hydroxylated (101) face of α-cristobalite SiO2 with 4.9 OH nm⁻² present as single silanols, band of the O-H stretch of OH bonded to Y (one mode per cell) at the reacting site before the step Y-O-H* + HfCl4 → Y-O-HfCl3* + HCl (earlier: YCp3 binds at O-H and loses Cp as CpH, then H2O replaces the grafted group's Cp with OH, releasing CpH (twice)), 1.6 nm² per periodic cell | r2SCAN+rVV10 (remark: such values missed their lab check in r2SCAN+rVV10; one OH had gained or lost an atom beforehand, which the equation doesn't show; noisy force constants) | harm. freq. 3922 1/cm | ν_anh (Morse estimate) 3736 1/cm | harmonic wavenumber with deuterium substituted for hydrogen 2858 1/cm